DFT results

rock-salt tin telluride in Fm-3m
functional: LDA
remark: without LO-TO splitting
top optical phonon: 39 cm⁻¹
observed: zone-centre TO phonon = 3.2 meV (rock salt, 4 K)

Cl12Cs4HfPb in R-3m
functional: PET-OMat-S (machine-learned potential)
remark: without LO-TO splitting
top optical phonon: 313 cm⁻¹

hexagonal LiO in P63/mmc, +0.75% biaxial strain in the (0001) plane
functional: LDA
mean electron mass: 0.93 electron masses

Ca2SnTeO6 in C2/m, +1.5% biaxial strain in the (001) plane, other dimensions held
functional: PBE
remark: doubtful
hole mass (harmonic mean over directions): 1.133 m_e
energy relative to the unstrained cell: 5.038 meV/atom

Ga3AlN4 in Cm, +2% biaxial strain in the (001) plane
functional: PET-OMat-S (machine-learned potential)
energy relative to the unstrained cell: 9.890 meV/atom
mean in-plane stress, positive in tension: 6.691 GPa

AgBiAsI in R3m
functional: LDA
volume: 26.8 Å³ per atom

hafnium germanate in Cmmm
functional: GW (G0W0@PBE)
calculated smallest direct gap: 3.132 eV

cubic perovskite cesium magnesium fluoride, -1.5% uniaxial deformation along [111]
functional: r2SCAN
hole mass (harmonic mean over directions): 1.252 m_e